GGA-PBEsol gives Fe6In2SnPb3 [Imm2] (at 6 GPa) (remark: not the ground state) a net magnetization of 0.9 Bohr magnetons per atom.